Computed values

Within r²SCAN with HSE06 band edges, Mg on In's site in Ra2In2O5 (Ima2) (site 4b at 0.25 0.56 0.02, in the growth that favours it most) is found to have a formation energy with Fermi level in mid gap of 0.89 eV.
Vanadium at the Y position in Rb2TbYO4 (P-3m1, no. 164) (in the growth that favours it most) was studied in r²SCAN with HSE06 band edges, where its formation energy with Fermi level in mid gap equals 2.29 eV.